DFT results

Task: estimate the WC result for Al2B4N3P3 (space group C222, No. 21).
Answer: calculated Eg^dir 0.514 eV

In experiments on unstrained MgSe (zincblende, F-43m), the band gap is 4.0 eV.
Task: estimate the BLYP result for B4 magnesium selenide ((10-10) in-plane biaxial strain of -1.5%).
Answer: calculated Eg^dir 2.620 eV

Task: estimate the DFT (LDA) result for MgSc2O4 (space group Cmcm).
Answer: calculated Eg^dir 3.051 eV

Task: estimate the TPSS result for Pb5CdS5Se (space group P3m1, No. 156) ([0001] axis strained uniaxially by -1%).
Answer: calculated Eg^dir 0.509 eV

Task: estimate the HISS result for calcium mercury bromide (CaHgBr2) (space group R-3m, No. 166).
Answer: calculated Eg^dir 4.177 eV

Q: What does GLLB-SC give for SrSnSe2 (space group Cm)?
A: The calculated Eg^dir is 0.869 eV.

Task: estimate the DFT-HSE06 result for lanthanum oxytelluride (La2O2Te) (space group P-3m1, No. 164).
Answer: calculated Eg^dir 2.142 eV and hole conductivity effective mass (directional harmonic mean) 0.499 m0

Q: What does HSE12s give for B2AsSb (space group R3m) (+1.5% uniaxial strain along [1-100])?
A: The calculated Eg^dir is 1.885 eV.